Calculated properties

YCo₂Ga₃ (No. 63) was studied in r2SCAN (remark: The state that began with all its spins parallel has lost its moments, and lies 15 meV per spin above this order in r2SCAN, which is far less than parallel spins do in the model. So its spins don't follow the model, and none of these values can be relied on), where its mean local plus induced spin moment per Co atom equals 0.66 Bohr magnetons. LaCu₇O₁₂ (No. 204) (T = 300 K) was studied in r2SCAN, where its median mean free path of heat-carrying phonons equals 120 nm, its median group velocity v_g of the heat carriers equals 3.6 km/s and its thermal-conductivity-weighted median phonon lifetime equals 23 ps. Within DD-RSH-CAM, V_Sb in wurtzite aluminum antimonide (No. 186) (remark: further charges may be stable) is found to have an ε(-1/+1) − E_v of 0.65 eV and an E_c − ε(-1/+1) of 1.05 eV. Within r2SCAN with HSE06 band edges, Ni_Nb in KNb₃O₈ (potassium triniobate) (No. 63) (8f (0, 0.37, 0.06), growth conditions giving the lowest defect formation energy) (remark: further charges may be stable) is found to have an energy of formation for net charge +3 with the electron chemical potential at the VBM of 0.07 eV, an energy of formation for net charge +2 with the electron chemical potential at the VBM of 0.59 eV, an energy of formation for net charge +1 with the electron chemical potential at the VBM of 1.88 eV, an energy of formation for net charge 0 with the electron chemical potential at the VBM of 3.77 eV, an energy of formation for net charge -1 with the electron chemical potential at the VBM of 5.78 eV and an energy of formation for net charge -2 with the electron chemical potential at the VBM of 8.43 eV. Rb₂HgUCl₆ (No. 11) was studied in r2SCAN+rVV10, where its magnetization M equals 0.20 μB/atom. Within r2SCAN, the 197Au Mössbauer spectrum of Sc₄AuSnN₂ (No. 187) is found to have a quadrupole splitting ΔE_Q of Au of -3.54 mm/s, a principal component of the electric field gradient at the gold site of -33.3 ×10²¹ V/m² and a gold electric field gradient (EFG) asymmetry parameter of 0.00. V_O in double perovskite barium indium niobate was studied in r2SCAN with HSE06 band edges (remark: further charges may be stable), where its ε(0/+2) − E_v equals 3.09 eV, its E_c − ε(0/+2) equals 2.03 eV, its E_c − ε(-1/0) equals 0.50 eV and its E_c − ε(-2/-1) equals 0.27 eV. Cr₂Ni₆Ir (No. 69) was studied in r2SCAN, where its principal component of the electric field gradient at the iridium site equals -9.45 ×10²¹ V/m² and its iridium electric field gradient (EFG) asymmetry parameter equals 0.00. Within HSE06 with spin–orbit coupling, holes in GeAs₄Se₇ (No. 164) is found to have a peak τ-scaled power factor σS²/τ at 300 K of 18 ×10¹⁰ W/(m K² s), a peak τ-scaled power factor σS²/τ at 600 K of 28 ×10¹⁰ W/(m K² s) and a peak τ-scaled power factor σS²/τ at 900 K of 38 ×10¹⁰ W/(m K² s). Within G0W0 from PBE, pyrite-type ruthenium disulfide (using the r²SCAN-relaxed structure) is found to have a calculated direct band gap of 1.34 eV. In experiments on RuS2 (Pa-3), the smallest direct gap is 1.85 eV. BaSr₇Ca₄ (No. 8) was studied in r2SCAN, where its magnetization M equals 0.00 μB/atom. Holes in Ca5Ga2As6 (Pbam) was studied in HSE06 with spin–orbit coupling, where its S (300 K, doping 1e+21 cm⁻³) equals 7 μV/K.